Calculated properties

With PBEsol on HSE06 geometries, we obtain for Li on Zn's site next to Sn on Ga's site in InGaZnO4 in P2/m (Ga and Zn ordered in rows, charge +1, spin 1/2, about C1 symmetry, nucleus: Li with 4 O at 1.91 to 2.14 Å, part of the defect, 2.14 Å from the atom with the most spin) an isotropic ⁷Li hyperfine coupling a of -1.67 MHz, an axial ⁷Li hyperfine coupling b (A∥ = a + 2b) of 1.09 MHz, a quadrupole coupling eQVzz/h of ⁷Li of -0.10 MHz and a net spin on the atom (in its Voronoi cell) of -0.002 electrons.